Calculated properties

[ωB97M-V/SMD//B3LYP-D4 with 12 explicit outer waters] Hg(C₃H₂O₄)₂(H₂O)₂²⁻ (aq), trigonal bipyramidal, singlet, ligand bound by 3 carboxyl O; ligand, in any protonation state: malonate: intrinsic atomic orbital charge summed over the explicit outer waters = -0.46 e
[hybrid DFT (HSE06)] α-GaN, nearest-neighbor V(Ga)–In(Ga) pair, charge -1, spin 1, about Cs symmetry, nucleus: N with 3 Ga at 1.92 to 1.93 Å, with the most spin, mean of 2 alike: isotropic ¹⁴N hfcc = 19.1 MHz, nitrogen-14 anisotropic hyperfine parameter (A∥ − a)/2 = 19.0 MHz, ¹⁴N quadrupole coupling constant e²qQ/h = 4.03 MHz, quadrupolar asymmetry parameter ηQ = 0.04, local spin population from Voronoi analysis = 0.835 electrons, integrated s spin density inside the atomic PAW sphere = 0.024 electrons